When InGeSe (R-3m) is calculated with the RPA on formation and cohesion (on r2SCAN's orbitals), the RPA atomization energy per atom is 3.31 eV/atom and the ΔEf^RPA is -0.408 eV/atom. When PdSr (Cmcm) is calculated with r2SCAN+rVV10, the net spin moment is 0.00 Bohr magnetons per atom. We ran r²SCAN on ZnCo2Zr2(001) surface (Immm) and found that its surface energy σ is 2.07 J/m^2. When La12Co6Pb (Im-3) is calculated with r²SCAN, the volume per atom is 28.1 A^3/atom. We ran PBEsol on the (211) surface of TiBe (Pm-3m) and found that its surface energy σ is 2.79 J/m^2. We ran r²SCAN on Fe6TiGe6 (P6/mmm) and found that its computed band-gap energy is 0.00 eV. We ran r²SCAN on Sn2Rh2Pr3(111) surface (Pbcm) and found that its surface energy σ is 1.03 J/m^2. When GaTi4C2 (R-3m) (double counting: fixed, bands: pbesol, kelvin: 600) is calculated with PBEsol+DMFT at 600 K with a fixed double counting, the DMFT magnetic-ion character of the band-edge states (lesser of the two edge values, 0 if there is no gap or a broad band defines it) is 0.00 %. When BaCd2Cl6 (P-31m) is calculated with AFQMC on cohesion (with the RPA's size correction), the atomisation energy per atom calculated with AFQMC is 3.235 eV/atom and the correlation fraction of the cohesive energy (E_coh^corr/E_coh) is 25 %. We ran r²SCAN on GaCu2Sr (R-3m) and found that its strain at ultimate tensile strength (UTS) is 20 % and its ideal tensile strength in the [001] direction is 9.99 GPa. When AuLaBaS3(130) surface (Cmcm) is calculated with r2SCAN+rVV10, the ionization potential (IP) is 4.36 eV. We ran r²SCAN on Mn3Ge5 (P-4n2) and found that its rigidity modulus is 63 GPa and its tensile modulus is 145 GPa. When SnPd (Pm-3m) is calculated with r²SCAN, the E_form is -0.29 eV/atom. We ran r2SCAN+DMFT at 600 K with a fixed double counting on CoMnB3 (Cmcm) and found that its DMFT magnetic-ion character of the band-edge states (lesser of the two edge values, 0 if there is no gap or a broad band defines it) is 0.00 % and its site-averaged persistent magnetic moment μ_Mn in DMFT is 1.41 Bohr magnetons. We ran r²SCAN on the (110) surface of FeB-type MnB (Pnma) and found that its electron work function is 4.50 eV. We ran the RPA on formation and cohesion (on r2SCAN's orbitals) on Li2PbGeS4 (I-42m) and found that its RPA atomization energy per atom is 3.56 eV/atom and its ΔEf^RPA is -0.97 eV/atom.